DFT results

| Formula | Symmetry | System | Method | Conduction band minimum below the vacuum level [eV] |
|---|---|---|---|---|
| Ca2SCl2 | R-3m, no. 166 | two-dimensional structure, 3 layers | TASK | 2.3 |
| N2SI2 | P21/c, no. 14 | two-dimensional structure, 1 layer | r2SCAN+D3(BJ) | 3.8 |
| ZrSnSSe3 | Pmn21, no. 31 | two-dimensional structure, 1 layer | TASK | 5.8 |
| Ba2CdB2O6 | C2/m, no. 12 | (100) surface, 8.5 Å film | hybrid DFT (HSE06) | 1.0 |